Computed values

second intermediate in the aqueous cleavage of the Ge-N bond of GeF3-NHGe(OH)3 (a cluster model of the oxidised surface of a nitride of Ge) by HCl, 3 further explicit waters, etchant at 1 mol/L, its parts already together, associative path; at this point: adduct
functional: B3LYP-D4/C-PCM
r(Ge–N_leaving): 1.939 angstrom
new Ge–Cl bond length: 2.167 angstrom
bond angle between the newly attached and departing groups: 117 degrees

second transition state in the aqueous cleavage of the Ge-N bond of GeF3-NHGe(OH)3 (a cluster model of the oxidised surface of a nitride of Ge) by water, 3 further explicit waters, in pure water, associative path; at this point: H transfer
functional: B3LYP-D4/C-PCM
r(Ge–N_leaving): 1.816 angstrom
magnitude of the imaginary frequency ν‡: 375 cm-1